Simulation summary

rev-vdW-DF2 predicts that tetragonal ScTa3Ag4 in I4mm, #107 has a density of electronic states g(E) within roughly 0.2 eV on either side of the Fermi level of 0.623 states/eV per atom. r2SCAN+SOC predicts that monoclinic CsRb3Tl2Ag2Te4 in Pm, #6 has a formation energy per atom of -0.75 eV/atom. hybrid DFT (HSE06) gives orthorhombic Cu2ZnSiS2Se2 in Fmm2, #42 (at 2 gigapascals) a volume per atom of 19.3 Å3/atom. r2SCAN+D3(BJ) gives monoclinic MgV2F6 in C2/m, #12 (remark: not the ground state; doubtful) a hole effective mass (harmonic mean over directions) of 6.428 m₀.